First-principles data

[DFT (r2SCAN)] Ba2Mn2CoAs2O2 (I4/mmm): largest atomic moment = 3.96 μB, magnetisation = 0.00 T, lead of parallel spins over the best other order = -241 meV per magnetic atom
[r²SCAN+rVV10] LiBeN (Pmn21): energy of formation = -1.02 eV/atom
[DFT-PBE] ScFe2Ga (Fm-3m): volume = 13.8 Å³/atom
[DFT (r2SCAN)] TlAsF6 (Fm-3m): energy of formation = -2.29 eV/atom
[DFT (r2SCAN)] Sc5GeSi2 (Cmcm): volume = 19.8 Å³/atom
[DFT (r2SCAN)] SrTiSi2O7 (Cmcm): volume = 12.5 Å³/atom
[hybrid DFT (HSE06)] RbTl3InF7 (P1): volume = 21.1 Å³/atom
[hybrid DFT (HSE06)] Cs2As3 (Fmmm): calculated band gap = 0.91 eV